First-principles data

When the (001) surface of TiCr2Si6 (C222) (6.3 Å film) is calculated with PBE (remark: doubtful), the γ_surf is 1.94 J m⁻².
We ran PBEsol on a (110) slab of Ti₃Co₂NiSi₃ (Amm2) (5.2 Å film) and found that its γ_surf is 2.86 J m⁻².